Computed values

Within DFT-LDA, cubic MgYPdAu intermetallic in F-43m, cubic is found to have a K0 of 107 GPa.